Simulation summary

Within r²SCAN+rVV10, a Pbcn SnO2 (001) slab model (α-PbO2 prototype, 6 cation layers, no substrate) (indices based on a 4.7 × 5.7 × 5.2 Å unit cell, 2×1 supercell, coverage of 3 HF per 54 Å² on each side) (remark: not checked against measurements) is found to have a mean metal–ligand bond length of surface OH species attached to 2 metal centres of 2.09 angstrom and a mean net Bader charge of OH bridging 2 cations at the surface of -0.59 e.